Computed values

At the r²SCAN level, interstitial H in PuCo3 (C2/m) shows a H binding energy (one added atom) of 0.22 eV, a relaxation volume Ω_rel of an interstitial hydrogen atom of 3.8 Å^3 and a change in total magnetic moment of the cell on adding one H atom of -0.39 Bohr magnetons.